DFT results

formula & space group & case & method & fractional four-phonon contribution to the inverse lifetime of heat-carrying phonons at 300 K from Boltzmann transport theory at the r2SCAN level [%] & phonon mean-free-path at a normalised accumulated thermal conductivity of 0.5 at 300 K (Peierls–Boltzmann equation, r²SCAN) [nm] \\
\hline
CaI$_{2}$ & #60 & temperature: 300 & r2SCAN+rVV10 & 22 & 6.7 \\